GAM gives hexagonal Al1 O1 Zr2 (P6_3/mmc, #194) a formation energy from the elements of -1.14 eV/atom.
GGA-PBEsol predicts that rhombohedral C4 N1 Nb5 (R-3m, #166) has a DOS within ~0.2 eV of E_F of 0.379 states/eV per atom, an arithmetic mean of the Voigt and Reuss shear moduli of 204.8 GPa, a Young's modulus (Voigt–Reuss–Hill average) of 506.4 GPa, an elastic modulus C11 of 592.7 GPa, an elastic modulus C12 of 160.8 GPa and an elastic modulus C13 of 209.2 GPa.
Stillinger-Weber (force field) predicts that rhombohedral Cd6 S5 Te1 (R3, #146) (ε_[1-100] = +0.5%, uniaxial) has a strain energy per atom of 0.189 meV per atom and a uniaxial stress (+ tensile, − compressive) of 0.469 GPa.
GGA-PBEsol predicts that LiNbO3-type zinc metatitanate (ε_[0001] = +3.6%, uniaxial) has a cell volume per atom of 10.4 Å³/atom.
GGA-PBEsol predicts that orthorhombic Al1 Cs1 S2 (Immm, #71) (pressure: 8 GPa) has a cell volume per atom of 23.1 Å³/atom.
LDA gives orthorhombic beryllium dibromide (Ibam, #72) a directionally averaged hole effective mass (harmonic mean) of 2.593 m0.
PET-OMat-S (machine-learned potential) gives double perovskite Ba2MgMoO6 a cell volume per atom of 13.7 Å³/atom.
mBJ predicts that monoclinic Cd1 Pb3 S3 Se3 Zn2 (Cm, #8) has a directionally averaged hole effective mass (harmonic mean) of 0.929 m0.